DFT results

The (110) surface of zinc-blende HgSe (space group F-43m) (8.7 Å film) was studied in rSCAN, where its electron affinity χ equals 4.7 eV. Within PBE+D3, a sheet of 4H-SnS2 (space group P63mc) (2 layers) is found to have an electron affinity χ of 5.7 eV. As measured, SnS2 (P-3m1) has an electron affinity of 4.2 eV. A freestanding sheet of ordered AsSbSe$_{0.5}$Te$_{2.5}$ (space group No. 6) (2 layers) was studied in DFT-HSE06 (remark: doubtful), where its electron affinity χ equals 4.0 eV. Within DFT-PBE, a (010)-oriented surface of HfSnO$_4$ (space group No. 65) (13.8 Å film) is found to have an electron affinity χ of 5.6 eV.